{"formula": "CCdMnTi₂", "sg": "P4/mmm, #123", "xc": "GAM", "remark": "doubtful: a missing or small moment may come from starting with too little spin, or none", "DOS within ~0.4 eV of E_F [states/eV per atom]": 0.805}
{"formula": "FeGaMnW", "sg": "F-43m, #216", "xc": "N12", "DOS within ~0.4 eV of E_F [states/eV per atom]": 0.345}